When MoOCl3(g) + 3/2 CH3OH(g) = Mo(s) + 3/2 HCHO(g) + 1/2 O2(g) + 3 HCl(g) is calculated with RPBE//rev-vdW-DF2 (remark: this method missed its lab check, putting depositions too far uphill), the reaction energy (electronic) is 4.63 eV, the Gibbs free energy of reaction at 200 °C and 1 bar partial pressure of each gas is 2.83 eV, the Gibbs free energy of reaction at 300 °C and 1 bar partial pressure of each gas is 2.54 eV and the Gibbs free energy of reaction at 400 °C and 1 bar partial pressure of each gas is 2.25 eV.
When the reaction O-H* + RuO4 → O-RuO3(OH)* on dried amorphous SiO2 surface exposing strained Si sites (free OH density 1.4 nm⁻²) (1.45 nm² cell) is calculated with r²SCAN+rVV10 (remark: this method missed its lab check on barriers; one patch of a glass that a learned potential made; the slab has a lower form), the barrier height measured from the adsorbed state is 1.49 eV and the ETS relative to the separated reactants is 0.61 eV.